First-principles data

MgZnO₂:Hf (space group Pmc2₁) with Hf substituting 6.25% of Zn, [Hf_Zn] = 1.3×10²¹ cm⁻³, ordered alloy, periodic array of neutral dopants, at the undoped r2SCAN lattice, no spin-orbit coupling / LAK on r2SCAN geometries (remark: not checked against measurements; one dopant per cell can't show mixed charge states) / number of free carriers each dopant contributes to the host bands: 0.00
hexagonal AlN (P63mc) with Sc substituting for 2.78% of the Al atoms (1.3×10²¹ cm⁻³), periodic array of neutral dopants, at the undoped r2SCAN lattice, no spin-orbit coupling / r2SCAN meta-GGA (remark: not checked against measurements) / number of free carriers each dopant contributes to the host bands: 0.00
cubic ZnS (F-43m) with a 1.56% In fraction on the Zn sublattice (4.0×10²⁰ cm⁻³), periodic array of neutral dopants, at the undoped r2SCAN lattice, no spin-orbit coupling / LAK on r2SCAN geometries (remark: not checked against measurements; one dopant per cell can't show mixed charge states) / number of free carriers each dopant contributes to the host bands: 0.00
Zn₂SnO₄ (P₄₁₂₂) with 12.5% of the Sn sites occupied by Ce (1.5×10²¹ cm⁻³), periodic array of neutral dopants, at the undoped r2SCAN lattice, no spin-orbit coupling / TASK on r2SCAN geometries (remark: not checked against measurements) / number of free carriers each dopant contributes to the host bands: 0.00
P-4m2 InAlP₂ doped with 3.4×10^20 cm^-3 Si on P sites (1.56% substitution), ordered alloy, periodic array of neutral dopants, at the undoped r2SCAN lattice, no spin-orbit coupling / r2SCAN meta-GGA (remark: not checked against measurements; one dopant per cell can't show mixed charge states) / number of free carriers each dopant contributes to the host bands: 0.00
2H-WS₂ (P63/mmc) doped on the S site to Se/(Se + S) = 6.25% (2.3×10²¹ cm⁻³), bulk layered crystal, periodic array of neutral dopants, at the undoped r2SCAN+rVV10 lattice, no spin-orbit coupling / LAK on r2SCAN+rVV10 geometries (remark: not checked against measurements) / number of free carriers each dopant contributes to the host bands: 0.00
GaAs (F-43m) with F on 3.12% of the As sites (6.9×10²⁰ cm⁻³), periodic array of neutral dopants, at the undoped r2SCAN lattice, site symmetry mm2, no spin-orbit coupling / HSE06 on r2SCAN geometries (remark: not checked against measurements; one dopant per cell can't show mixed charge states) / number of free carriers each dopant contributes to the host bands: 0.00
MoS₂ (2H polytype, P63/mmc) containing 7.7×10²⁰ Ru atoms per cm³ on 4.17% of its Mo lattice sites, bulk layered crystal, periodic array of neutral dopants, at the undoped r2SCAN+rVV10 lattice, site symmetry mm2, no spin-orbit coupling / HSE06 on r2SCAN+rVV10 geometries (remark: not checked against measurements; another form is close in energy, and other methods may prefer it; one dopant per cell can't show mixed charge states) / number of free carriers each dopant contributes to the host bands: 0.00
WS₂ (2H polytype, P63/mmc) containing 7.7×10²⁰ Si atoms per cm³ on 2.08% of its S lattice sites, bulk layered crystal, periodic array of neutral dopants, at the undoped r2SCAN+rVV10 lattice, no spin-orbit coupling / TASK on r2SCAN+rVV10 geometries (remark: not checked against measurements; one dopant per cell can't show mixed charge states) / number of free carriers each dopant contributes to the host bands: 0.00
Te-doped 4H-SiC (P6₃mc, 0.781% of C sites substituted, 3.8×10²⁰ cm⁻³), periodic array of neutral dopants, site beside 4 Si (hexagonal), at the undoped r2SCAN lattice, site symmetry m, no spin-orbit coupling / LAK on r2SCAN geometries (remark: not checked against measurements; another form is close in energy, and other methods may prefer it; one dopant per cell can't show mixed charge states) / number of free carriers each dopant contributes to the host bands: 0.00
Sc-doped GaAs (F-43m, 6.25% of Ga sites substituted, 1.4×10²¹ cm⁻³), periodic array of neutral dopants, at the undoped r2SCAN lattice, no spin-orbit coupling / TASK on r2SCAN geometries (remark: not checked against measurements) / number of free carriers each dopant contributes to the host bands: 0.00
4H-SiC (P63mc) with Mg on 2.78% of the C sites (1.3×10²¹ cm⁻³), periodic array of neutral dopants, site beside 4 Si (quasi-cubic), at the undoped r2SCAN lattice, site symmetry 1, no spin-orbit coupling / TASK on r2SCAN geometries (remark: not checked against measurements; another form is close in energy, and other methods may prefer it; one dopant per cell can't show mixed charge states) / number of free carriers each dopant contributes to the host bands: 0.00
Te-doped InGaZnO₄ (R3m, 11.1% of Ga sites substituted, 1.4×10²¹ cm⁻³), crystal with Ga and Zn in separate layers, periodic array of neutral dopants, at the undoped r2SCAN lattice, site symmetry m, no spin-orbit coupling / HSE06 on r2SCAN geometries (remark: not checked against measurements; another form is close in energy, and other methods may prefer it; one dopant per cell can't show mixed charge states) / number of free carriers each dopant contributes to the host bands: 0.00
thallium-doped GaAs (F-43m) with a dopant concentration of 3.4×10²⁰ atoms/cm³ (1.56% of the gallium replaced), periodic array of neutral dopants, at the undoped r2SCAN lattice, no spin-orbit coupling / TASK on r2SCAN geometries (remark: not checked against measurements) / number of free carriers each dopant contributes to the host bands: 0.00
Si3Ge (P-4m2) with Pb on 12.5% of the Ge sites (1.5×10²¹ cm⁻³), ordered alloy, periodic array of neutral dopants, at the undoped r2SCAN lattice, no spin-orbit coupling / HSE06 on r2SCAN geometries (remark: not checked against measurements) / number of free carriers each dopant contributes to the host bands: 0.00 / computed host Eg without dopants: 0.905 eV / computed minimum filled-to-empty band gap E_gap of the doped material across the Brillouin-zone sampling points: 0.688 eV
As-substituted β-Ga₂O₃ (C2/m, As on Ga sites, As/(As+Ga) = 4.17 at.%, 1.6×10²¹ cm⁻³), periodic array of neutral dopants, site beside 6 O, at the undoped r2SCAN lattice, site symmetry m, no spin-orbit coupling / TASK on r2SCAN geometries (remark: not checked against measurements; another form is close in energy, and other methods may prefer it; one dopant per cell can't show mixed charge states) / number of free carriers each dopant contributes to the host bands: 0.00